Within SCAN+rVV10, InAl3N2As2 [Cm] is found to have a density of electronic states g(E) within roughly 0.2 eV on either side of the Fermi level of 0.090 states/eV per atom.
Within optB88-vdW, PbHg2ZnS4 [I-42m] is found to have a direction-averaged hole mass mh (harmonic mean) of 0.729 m0.
CaTe [P63/mmc] (at 1.5 GPa, started as NiAs type) was studied in r2SCAN, where its lowest ω_opt(Γ) (< 0 if imaginary) equals 89.70 1/cm, its average high-frequency dielectric constant equals 5.961, its static refractive index n(0) averaged over directions equals 2.442 and its Δn (ne − no) equals 0.008.
RbLiCl2 [P4/nmm] was studied in PBEsol+D3(BJ) (remark: doubtful), where its direction-averaged hole mass mh (harmonic mean) equals 1.059 m0.